{"formula": "WSiC₂", "sg": "R3m", "case": "neutral missing Si atom, 28-atom supercell", "xc": "optB88-vdW", "density of states within about 0.4 eV of the Fermi level [states/eV per atom]": 0.374}
{"formula": "NaLiBa₅CaN₂", "sg": "Amm2", "xc": "DFT-PBE", "density of states within about 0.4 eV of the Fermi level [states/eV per atom]": 0.753}
{"formula": "tantalum(IV) selenide", "sg": "P6₃/mmc", "case": "Ta-site Bi, 1 out of 8", "xc": "DFT (r2SCAN)", "remark": "doubtful", "density of states within about 0.4 eV of the Fermi level [states/eV per atom]": 0.517}
{"formula": "Mo₉B₅P", "sg": "Amm2", "case": "middle impurity pair", "xc": "DFT (r2SCAN)", "density of states within about 0.4 eV of the Fermi level [states/eV per atom]": 0.559, "interaction energy of the pair (negative for attraction) [eV]": -0.200}
{"formula": "yttrium ruthenium boride YRu₃B₂", "sg": "P6/mmm", "case": "B-site P, x_P = 25%", "xc": "LAK", "density of states within about 0.4 eV of the Fermi level [states/eV per atom]": 0.514}
{"formula": "pyrite-type palladium diarsenide", "case": "As-site Sb, 1 out of 16", "xc": "DFT-PBEsol", "density of states within about 0.4 eV of the Fermi level [states/eV per atom]": 0.288}
{"formula": "ZrPt3Si4", "sg": "Pm", "xc": "DFT (LDA)", "density of states within about 0.4 eV of the Fermi level [states/eV per atom]": 0.472}
{"formula": "Sn₂Si₃Ge₅", "sg": "Cm", "case": "Sn-site Sb (site 2 of 2), 1 out of 6", "xc": "DFT (r2SCAN)", "density of states within about 0.4 eV of the Fermi level [states/eV per atom]": 0.149}
{"formula": "rock-salt indium mononitride", "case": "neutral interstitial H atom, 32-atom supercell", "xc": "PBE+D3(BJ)", "density of states within about 0.4 eV of the Fermi level [states/eV per atom]": 0.053}
{"formula": "Si4Ge3Sn", "sg": "P3m1", "case": "neutral Ge vacancy (site 2 of 3), 32-atom cell", "xc": "vdW-DF-cx", "density of states within about 0.4 eV of the Fermi level [states/eV per atom]": 0.147}
{"formula": "VSi3C4", "sg": "P3m1", "case": "N substituting for C (site 3 of 4), 1 in 16", "xc": "DFT-PBEsol", "density of states within about 0.4 eV of the Fermi level [states/eV per atom]": 0.330, "spin polarisation near the Fermi level [%]": 15.55, "net spin moment of the cell [μB]": 2.29, "largest spin moment on one atom [μB]": 0.598}
{"formula": "intermetallic Zr₃Cu₂Zn", "sg": "Fd3̄m", "xc": "DFT-PBE", "density of states within about 0.4 eV of the Fermi level [states/eV per atom]": 0.994}